Calculations on the reaction H$_3$PO$_4$ + Ta(O)(OH)$_2$(OTa(O)(OH)$_2$) → Ta(O)(OH)$_2$(OP(O)(OH)$_2$) + Ta(O)(OH)$_3$ in aqueous solution (in pure water, 1 M undissociated molecules, continuum solvation only) with PBE0-D3(BJ)/SMD//B3LYP-D4 (remark: checked against only a few measurements) yield a Gibbs energy of reaction at 25 °C of 2.4 kJ/mol.
With DLPNO-CCSD(T)/CBS//B3LYP-D4 plus ωB97M-V/SMD solvation, we obtain for the aq. reaction producing HCl + Si(OH)$_3$(OSiH$_3$) from HOCl + Si(OH)$_3$(SiH$_3$) (in pure water, 1 M undissociated molecules, continuum solvation only) (remark: checked against only a few measurements) a Gibbs energy of reaction at 25 °C of -467.3 kJ/mol.
With DLPNO-CCSD(T)/CBS//B3LYP-D4 plus ωB97M-V/SMD solvation, we obtain for the aq. reaction producing H$_2$O + Al(OH)$_2$(OSbH$_2$)(H$_2$O) from H$_2$O$_2$ + Al(OH)$_2$(SbH$_2$)(H$_2$O) (in pure water, 1 M undissociated molecules, continuum solvation only) (remark: checked against only a few measurements) a Gibbs energy of reaction at 25 °C of -439.8 kJ/mol.
Calculations on HCl + Y(OH)$_2$(OY(OH)$_2$(H$_2$O))(H$_2$O) → YCl(OH)$_2$(H$_2$O) + Y(OH)$_3$(H$_2$O) in aqueous solution (in pure water, 1 M undissociated molecules, continuum solvation only) with ωB97M-V/SMD//B3LYP-D4 (remark: checked against only a few measurements) yield a Gibbs energy of reaction at 25 °C of -43.8 kJ/mol and an electronic energy of reaction of -33.0 kJ/mol.
With DLPNO-CCSD(T)/CBS//B3LYP-D4 plus ωB97M-V/SMD solvation, we obtain for the aq. reaction producing H$_2$ + SiCl(SiH$_3$)$_3$ from HCl + SiH(SiH$_3$)$_3$ (in pure water, 1 M undissociated molecules, continuum solvation only) (remark: checked against only a few measurements) a Gibbs energy of reaction at 25 °C of -55.5 kJ/mol.
With r2SCAN-D4/SMD//B3LYP-D4, we obtain for the transformation of H$_3$PO$_4$ plus SiF$_2$(OH)$_2$ into H$_2$O plus SiF$_2$(OH)(OP(O)(OH)$_2$) under aqueous conditions (in pure water, 1 M undissociated molecules, continuum solvation only) (remark: checked against only a few measurements) a Gibbs energy of reaction at 25 °C of 22.2 kJ/mol.
With r2SCAN-D4/SMD//B3LYP-D4, we obtain for the aqueous reaction H2O + Ge(SiH3)3(SiH2OH) → SiH2(OH)2 + GeH(SiH3)3 (undissociated molecules at 1 mol/L in pure water, no explicit solvent) (remark: checked against only a few measurements) a Gibbs energy of reaction at 25 °C of -85.0 kJ/mol.
With ωB97M-V/SMD//B3LYP-D4, we obtain for the aq. reaction producing CH$_3$COOH + Si(OH)$_2$(GeH$_3$)(OGeH$_3$) from CH$_3$C(O)OOH + Si(OH)$_2$(GeH$_3$)$_2$ (in pure water, 1 M undissociated molecules, continuum solvation only) (remark: checked against only a few measurements) a Gibbs energy of reaction at 25 °C of -473.5 kJ/mol and an electronic energy of reaction of -479.8 kJ/mol.
With r2SCAN-D4/SMD//B3LYP-D4, we obtain for the aq. reaction producing NH$_3$ + GaF(OH)$_2$(H$_2$O) from HF + Ga(OH)$_2$(NH$_2$)(H$_2$O) (in pure water, 1 M undissociated molecules, continuum solvation only) (remark: checked against only a few measurements; the continuum hydrates HF too weakly) a Gibbs energy of reaction at 25 °C of -1.8 kJ/mol.
Calculations on the aq. reaction producing CH$_4$ + SiF(OH)(OSiH$_3$)$_2$ from Si(OH)(CH$_3$)(OSiH$_3$)$_2$ + HF (in pure water, 1 M undissociated molecules, continuum solvation only) with DLPNO-CCSD(T)/CBS//B3LYP-D4 plus ωB97M-V/SMD solvation (remark: checked against only a few measurements; the continuum hydrates HF too weakly) yield a Gibbs energy of reaction at 25 °C of -130.2 kJ/mol.
Calculations on the aq. reaction producing Si(OH)(GeH$_3$)$_2$(SiH$_3$) + H$_2$ from H$_2$O + SiH(GeH$_3$)$_2$(SiH$_3$) (in pure water, 1 M undissociated molecules, continuum solvation only) with ωB97M-V/C-PCM//B3LYP-D4 (remark: checked against only a few measurements) yield a Gibbs energy of reaction at 25 °C of -45.2 kJ/mol.
With ωB97M-V/SMD//B3LYP-D4, we obtain for the aqueous reaction H3PO4 + H4O4Si2 (SMILES O[Si]1(O)O[SiH2]O1) → Si(OH)2(OSiH2OH)(OP(O)(OH)2) (in pure water, 1 M undissociated molecules, continuum solvation only) (remark: checked against only a few measurements) a Gibbs energy of reaction at 25 °C of -82.8 kJ/mol and an electronic energy of reaction of -134.5 kJ/mol.
Calculations on the solution reaction H$_2$O + Ti(OH)$_3$(NHTi(OH)$_3$) → Ti(OH)$_3$(NH$_2$) + Ti(OH)$_4$ (solvent: water) (in pure water, 1 M undissociated molecules, continuum solvation only) with ωB97M-V/SMD//B3LYP-D4 (remark: checked against only a few measurements) yield a Gibbs energy of reaction at 25 °C of -76.1 kJ/mol and an electronic energy of reaction of -48.1 kJ/mol.
Calculations on the aq. reaction producing HF + Si(OH)$_2$(OSiH$_3$)$_2$ from H$_2$O + SiF(OH)(OSiH$_3$)$_2$ (in pure water, 1 M undissociated molecules, continuum solvation only) with r2SCAN-D4/SMD//B3LYP-D4 (remark: checked against only a few measurements; the continuum hydrates HF too weakly) yield a Gibbs energy of reaction at 25 °C of 32.9 kJ/mol.
Calculations on the aq. reaction producing HCl + SiH$_2$(SiH$_3$)(OSiH$_3$) from HOCl + SiH$_2$(SiH$_3$)$_2$ (in pure water, 1 M undissociated molecules, continuum solvation only) with ωB97M-V/SMD//B3LYP-D4 (remark: checked against only a few measurements) yield a Gibbs energy of reaction at 25 °C of -405.2 kJ/mol and an electronic energy of reaction of -410.5 kJ/mol.
With ωB97M-V/C-PCM//B3LYP-D4, we obtain for the aq. reaction producing CH$_3$(NH$_2$) + SiF(OH)$_3$ from HF + Si(OH)$_3$(CH$_2$NH$_2$) (in pure water, 1 M undissociated molecules, continuum solvation only) (remark: checked against only a few measurements) a Gibbs energy of reaction at 25 °C of -150.6 kJ/mol.